First-principles data

HSE06 gives a complex of Si-site Ga and a C self-interstitial in 4H-SiC (minimum-energy configuration at every charge state) (remark: not checked against measurements) a change in formation energy at a hydrostatic volume change of -1.5% (charge 0) of 327 meV, a change in formation energy at a hydrostatic volume change of +1.5% (charge 0) of -319 meV, a change in formation energy at -2% biaxial strain in the (001) plane (charge 0) of 908 meV, a change in formation energy at +2% biaxial strain in the (001) plane (charge 0) of -893 meV, a change in formation energy at -1% strain under uniaxial stress along [100] in the most favourable orientation (charge 0) of 112 meV and a change in formation energy at +1% strain under uniaxial stress along [100] in the most favourable orientation (charge 0) of -301 meV.